DFT results

MACE-MPA-0 (machine-learned potential) predicts that IrCuAl6 (P-6m2) (at 7.5 GPa) has an atomic volume of 15 Å³/atom.
LDA gives Si7C6Ge (R3m) (at 4 GPa) an atomic volume of 11 Å³/atom.